Computed values

Crystal; Space group; Functional; Result
ZrPaCrO6; P-31c, #163; r2SCAN+U; "mean Bader basin volume (Cr) 8.7 Å³; mean Bader basin volume (Pa) 15.7 Å³; mean Bader basin volume (Zr) 10.2 Å³; mean Bader basin volume (O) 12.9 Å³"
CoSmB5O10; P2_1/c, #14; r2SCAN+U; "mean Bader basin volume (Sm) 14.6 Å³; mean Bader basin volume (Co) 9.8 Å³; mean Bader basin volume (B) 1.3 Å³; mean Bader basin volume (O) 12.3 Å³"
Fe5TaTi4; P4/mmm, #123; r2SCAN; "mean Bader basin volume (Ti) 9.6 Å³; mean Bader basin volume (Ta) 14.2 Å³; mean Bader basin volume (Fe) 15.7 Å³"
RuCaSr2O6; P2_1/c, #14; r2SCAN; "mean Bader basin volume (Sr) 16.5 Å³; mean Bader basin volume (Ca) 10.9 Å³; mean Bader basin volume (Ru) 9.2 Å³; mean Bader basin volume (O) 13.9 Å³"